DFT results

| Compound | Space group | Functional | Result |
|---|---|---|---|
| orthorhombic Sc2Mo3O12 | - | DFT-r2SCAN | strongest Raman line 999 cm-1; strongest Raman line percent of area 17; strongest Raman line efficiency 180 ×10⁻⁹ per cm per sr; total Raman efficiency 1000 ×10⁻⁹ per cm per sr; mean electronic permittivity 3.18 |
| BaHfSi3O9 | P-6c2 | DFT-r2SCAN | strongest Raman line 572 cm-1; strongest Raman line percent of area 13; strongest Raman line efficiency 14 ×10⁻⁹ per cm per sr; total Raman efficiency 110 ×10⁻⁹ per cm per sr; mean electronic permittivity 2.82 |
| NbS | #187 | DFT-r2SCAN | strongest Raman line 355 cm-1 |
| Ag3SnF7 | #8 | DFT-r2SCAN | strongest Raman line 530 cm-1; strongest Raman line percent of area 66; strongest Raman line efficiency 240 ×10⁻⁹ per cm per sr; total Raman efficiency 370 ×10⁻⁹ per cm per sr; mean electronic permittivity 2.91 |
| TiP2S6 | #146 | r2SCAN+rVV10 and r2SCAN | strongest Raman line 282 cm-1; strongest Raman line percent of area 32; strongest Raman line efficiency 3200 ×10⁻⁹ per cm per sr; total Raman efficiency 10000 ×10⁻⁹ per cm per sr; mean electronic permittivity 7.48 |
| Bi2TeO6 | #14 | DFT-r2SCAN | strongest Raman line 284 cm-1; strongest Raman line percent of area 25; strongest Raman line efficiency 460 ×10⁻⁹ per cm per sr; total Raman efficiency 1800 ×10⁻⁹ per cm per sr; mean electronic permittivity 4.17 |
| GaPSeS3 | #1 | DFT-r2SCAN | strongest Raman line 225 cm-1; strongest Raman line percent of area 28; strongest Raman line efficiency 1000 ×10⁻⁹ per cm per sr; total Raman efficiency 3600 ×10⁻⁹ per cm per sr; mean electronic permittivity 5.47 |
| AlAsO4 | #82 | DFT-r2SCAN | strongest Raman line 359 cm-1; strongest Raman line percent of area 50; strongest Raman line efficiency 100 ×10⁻⁹ per cm per sr; total Raman efficiency 200 ×10⁻⁹ per cm per sr; mean electronic permittivity 2.30 |
| NaBaBi | #189 | r2SCAN+rVV10 and r2SCAN | strongest Raman line 63 cm-1; strongest Raman line percent of area 45; strongest Raman line efficiency 4100 ×10⁻⁹ per cm per sr; total Raman efficiency 9100 ×10⁻⁹ per cm per sr; mean electronic permittivity 9.52 |
| AuBrF6 | #4 | r2SCAN+rVV10 and r2SCAN | strongest Raman line 635 cm-1; strongest Raman line percent of area 21; strongest Raman line efficiency 280 ×10⁻⁹ per cm per sr; total Raman efficiency 1300 ×10⁻⁹ per cm per sr; mean electronic permittivity 2.83 |
| Nd2WO6 | #19 | DFT-r2SCAN | strongest Raman line 818 cm-1; strongest Raman line percent of area 23; strongest Raman line efficiency 240 ×10⁻⁹ per cm per sr; total Raman efficiency 1000 ×10⁻⁹ per cm per sr; mean electronic permittivity 4.36 |
| hexagonal NiSe | P63/mmc | DFT-r2SCAN | strongest Raman line 165 cm-1 |
| BaS3 | #113 | r2SCAN+rVV10 and r2SCAN | strongest Raman line 457 cm-1; strongest Raman line percent of area 30; strongest Raman line efficiency 1000 ×10⁻⁹ per cm per sr; total Raman efficiency 3500 ×10⁻⁹ per cm per sr; mean electronic permittivity 5.61 |
| BaSe2S | #113 | r2SCAN+rVV10 and r2SCAN | strongest Raman line 335 cm-1; strongest Raman line percent of area 41; strongest Raman line efficiency 3100 ×10⁻⁹ per cm per sr; total Raman efficiency 7500 ×10⁻⁹ per cm per sr; mean electronic permittivity 6.42 |
| Y3AlO6 | #36 | DFT-r2SCAN | strongest Raman line 447 cm-1; strongest Raman line percent of area 10; strongest Raman line efficiency 16 ×10⁻⁹ per cm per sr; total Raman efficiency 160 ×10⁻⁹ per cm per sr; mean electronic permittivity 3.68 |
| stillwellite-type SrBPO5 | - | DFT-r2SCAN | strongest Raman line 959 cm-1; strongest Raman line percent of area 14; strongest Raman line efficiency 16 ×10⁻⁹ per cm per sr; total Raman efficiency 110 ×10⁻⁹ per cm per sr; mean electronic permittivity 2.72 |
| AlSbO4 | #109 | DFT-r2SCAN | strongest Raman line 777 cm-1; strongest Raman line percent of area 33; strongest Raman line efficiency 96 ×10⁻⁹ per cm per sr; total Raman efficiency 290 ×10⁻⁹ per cm per sr; mean electronic permittivity 3.67 |
| gunningite (ZnSO4·H2O) | - | DFT-r2SCAN | strongest Raman line 3287 cm-1; strongest Raman line percent of area 25; strongest Raman line efficiency 70 ×10⁻⁹ per cm per sr; total Raman efficiency 290 ×10⁻⁹ per cm per sr; mean electronic permittivity 2.67 |
| W2MoSe6 | #187 | r2SCAN+rVV10 and r2SCAN | strongest Raman line 253 cm-1; strongest Raman line percent of area 55; strongest Raman line efficiency 1800 ×10⁻⁹ per cm per sr; total Raman efficiency 3200 ×10⁻⁹ per cm per sr; mean electronic permittivity 11.50 |
| B-Nb2O5 | C2/c | DFT-r2SCAN | strongest Raman line 743 cm-1; strongest Raman line percent of area 29; strongest Raman line efficiency 1900 ×10⁻⁹ per cm per sr; total Raman efficiency 6600 ×10⁻⁹ per cm per sr; mean electronic permittivity 5.65 |
| HgAsP | #160 | r2SCAN+rVV10 and r2SCAN | strongest Raman line 428 cm-1; strongest Raman line percent of area 46; strongest Raman line efficiency 11000 ×10⁻⁹ per cm per sr; total Raman efficiency 23000 ×10⁻⁹ per cm per sr; mean electronic permittivity 13.36 |
| CF-type CaAl2O4 | - | DFT-r2SCAN | strongest Raman line 541 cm-1; strongest Raman line percent of area 18; strongest Raman line efficiency 5.3 ×10⁻⁹ per cm per sr; total Raman efficiency 29 ×10⁻⁹ per cm per sr; mean electronic permittivity 3.34 |
| ordered Mg0.2Cd0.8Te | #119 | r2SCAN+rVV10 and r2SCAN | strongest Raman line 59 cm-1; strongest Raman line percent of area 24; strongest Raman line efficiency 74 ×10⁻⁹ per cm per sr; total Raman efficiency 310 ×10⁻⁹ per cm per sr; mean electronic permittivity 6.86 |
| ordered Hf0.5Zr0.5GeO4 | #119 | DFT-r2SCAN | strongest Raman line 387 cm-1; strongest Raman line percent of area 25; strongest Raman line efficiency 140 ×10⁻⁹ per cm per sr; total Raman efficiency 540 ×10⁻⁹ per cm per sr; mean electronic permittivity 4.08 |